Computed values

Task: estimate the r2SCAN meta-GGA result for ScRh₂Sn in Fm3̄m, #225.
Answer: Rh–Sn nearest-neighbor distance 2.77 angstrom and Sc–Rh nearest-neighbor distance 2.77 angstrom

Task: estimate the r2SCAN+rVV10 result for HfVSe4 in C2/m.
Answer: V–Se nearest-neighbor distance 2.53 angstrom and Hf–Se nearest-neighbor distance 2.63 angstrom

Q: What does r2SCAN meta-GGA give for HoPdZn in P-62m?
A: The Pd–Zn nearest-neighbor distance is 2.63 angstrom and the Ho–Pd nearest-neighbor distance is 2.90 angstrom.

Q: What does r2SCAN+rVV10 give for Hf2CBrCl in P3m1?
A: The Hf–C nearest-neighbor distance is 2.28 angstrom, the Hf–Cl nearest-neighbor distance is 2.65 angstrom and the Hf–Br nearest-neighbor distance is 2.77 angstrom.

Q: What does r2SCAN+U give for Ba₂Cu₂Te₄O₁₁Br₂ in P1̄, #2?
A: The Te–O nearest-neighbor distance is 1.87 angstrom, the Cu–O nearest-neighbor distance is 1.95 angstrom, the Ba–O nearest-neighbor distance is 2.86 angstrom and the Cu–Br nearest-neighbor distance is 3.15 angstrom.

Task: estimate the r2SCAN meta-GGA result for Ca₆Ag₂Au in Immm, #71.
Answer: Ag–Ag nearest-neighbor distance 2.74 angstrom, Ca–Ag nearest-neighbor distance 3.00 angstrom and Ca–Au nearest-neighbor distance 3.19 angstrom

Q: What does r2SCAN+rVV10 give for Rb₃Ho₂SbTe₆ in C2/m, #12?
A: The Ho–Te nearest-neighbor distance is 3.08 angstrom, the Sb–Te nearest-neighbor distance is 3.08 angstrom and the Rb–Te nearest-neighbor distance is 3.62 angstrom.

Q: What does r2SCAN meta-GGA give for BaFe₂Si₂ in I4/mmm, #139?
A: The Fe–Si nearest-neighbor distance is 2.31 angstrom and the Ba–Si nearest-neighbor distance is 3.53 angstrom.

Q: What does r2SCAN meta-GGA give for Zr₂Ni₃IrSi₄ in P4̄m2, #115?
A: The Ni–Si nearest-neighbor distance is 2.20 angstrom, the Ir–Si nearest-neighbor distance is 2.35 angstrom and the Zr–Si nearest-neighbor distance is 2.94 angstrom.

Q: What does r2SCAN meta-GGA give for Ni₅Cu₂Al in Pbam, #55?
A: The Ni–Cu nearest-neighbor distance is 2.45 angstrom, the Ni–Al nearest-neighbor distance is 2.47 angstrom and the Ni–Ni nearest-neighbor distance is 2.47 angstrom.

Task: estimate the r2SCAN meta-GGA result for Sr4RhBi in C2/c.
Answer: Sr–Rh nearest-neighbor distance 3.07 angstrom and Sr–Bi nearest-neighbor distance 3.47 angstrom

Q: What does r2SCAN meta-GGA give for Mn5Si in Amm2?
A: The Mn–Si nearest-neighbor distance is 2.53 angstrom and the Mn–Mn nearest-neighbor distance is 2.58 angstrom.